Calculated properties

* TiZn2 (R3m): r2SCAN+D4 ρ_calc 6.64 g/cm^3, D(EF) 0.601 per eV per atom
* rhombohedral Sr2Pd3O8 (R-3m, No. 166): DFT-PBE formation energy -1.23 eV/atom
* tetragonal Li2NiN (P4/mmm, No. 123): DFT-r2SCAN theoretical band gap Eg 0.00 eV
* monoclinic vanadium(IV) oxyfluoride (Cc, No. 9): r2SCAN+U formation energy -2.88 eV/atom